Calculated properties

Within HSE06 + transition-state theory with r2SCAN prefactors, H_i in amorphous InGaZnO4 with a low mass density of 5.53 g/cm³ (168-atom supercell, sample 6) (remark: a learned potential made the glass; the activation energy is too high, to judge by measurements) is found to have a log10 of the defect's diffusivity in cm²/s (charge +1, at 100 °C) of -19.9, a log10 of the defect's diffusivity in cm²/s (charge +1, at 200 °C) of -16.3, a log10 of the defect's diffusivity in cm²/s (charge +1, at 300 °C) of -14.0 and a log10 of the defect's diffusivity in cm²/s (charge +1, at 400 °C) of -12.4.